{"formula": "Cd4TeS3", "sg": "R3m", "xc": "Boltzmann equation in r2SCAN+rVV10", "ratio of coherence conductivity κ_c to total lattice thermal conductivity κ_L at 300 K (BTE with the r2SCAN functional) [%]": 3.00, "ratio of maximum to minimum directional lattice thermal conductivity at 300 K from the Boltzmann transport equation with the r2SCAN functional": 1.58, "smallest principal value of the lattice thermal conductivity tensor at 300 K from the Boltzmann transport equation with r²SCAN [W/(m K)]": 2.70, "average frequency-normalised phonon linewidth at 300 K (Boltzmann transport, r2SCAN) [%]": 1.80, "mean phonon thermal conductivity κ_ph at 300 K calculated using r2SCAN with van der Waals corrections [W/(m K)]": 3.7}